Calculated properties

bare Mo(110) versus amorphous Si₃N₄ with 4.3 NH₂ and 4.3 NH per nm², initial uptake of MoO2Cl2 after the inhibitor benzotriazole (100 Pa; a full layer wherever it stays), precursor at 10 Pa
functional: transition-state theory on r²SCAN+rVV10 (no better than guessing on published processes)
remark: this method missed its lab check on sticking probabilities; first steps on ideal surfaces, not a film's selectivity; one patch of a glass that a learned potential made; the limits are for a further step that takes 1 s or no time; the slab has a lower form; this approach missed its lab check on selectivity; uptake on Mo(110) may be too high; uptake on Si3N4 may be too high
lower bound on the uptake rate on Mo(110) relative to that on Si₃N₄ at 250 °C, as log10: 12.2
lower bound on the uptake rate on Mo(110) relative to that on Si₃N₄ at 400 °C, as log10: 10.5
lower bound on the uptake rate on Mo(110) relative to that on Si₃N₄ at 550 °C, as log10: 9.4
upper bound on log10 of the uptake-rate ratio, Mo(110) to Si₃N₄, at 250 °C: 13.8
upper bound on log10 of the uptake-rate ratio, Mo(110) to Si₃N₄, at 400 °C: 11.8
upper bound on log10 of the uptake-rate ratio, Mo(110) to Si₃N₄, at 550 °C: 10.4